Simulation summary

Crystal; Symmetry; System; Theory; Remark; b(⁹¹Zr) (axial hf coupling, A∥ = a + 2b) [MHz]
monoclinic zirconia; P2_1/c; (Ca_Zr–Ta_Zr) defect complex, charge -2, spin 1/2, about C1 symmetry, nucleus: Zr with 7 O at 2.06 to 2.27 Å, 3.43 Å from the atom with the most spin; r2SCAN on HSE06 geometries; "hardly checked against measurements for such a metal; the isotropic part lacks core polarization; in a test radical the isotropic part was over 25% off the all-electron value"; 0.48